| Formula | System | Theory | Remark | Co-adsorption energy of both molecules before reaction (negative if bound) [eV] |
|---|---|---|---|---|
| amorphous SiO2 surface with an OH density of 4.1 nm⁻² | etch step (*O)SiF3 + HF(g) + NH3(g) → *OH + NH3(g) + SiF4(g) (HF breaking the last Si-O back bond, with NH3 as the proton's relay; once the site has reacted with 1 HF), site with one Si atom initially bonded to three F (1.56, 1.57, 1.57 Å) and one O (1.59 Å), 1.45 nm² surface cell | r2SCAN+rVV10 | not checked against measurements; a proton is already shared or passed in the adsorbed state; one patch of a glass that a learned potential made; one site of one small amorphous model; the surface is metastable, as it has a lower form | -1.71 |